Simulation summary

According to LDA, Sc2InN3 (space group Immm) has a theoretical energy gap of 1.02 eV.
According to HSE12, Ni3AgAu2In6 (space group R-3) has a density of states within about 0.4 eV of the Fermi energy of 0.340 states/eV per atom.